DFT results

Pd2MgAl in P4/mmm was studied in HSE06 (remark: doubtful: it includes the strain energy of another functional's geometry), where its energy of mixing from PdAl and PdMg in the Pm-3m structure equals -13.50 meV/atom.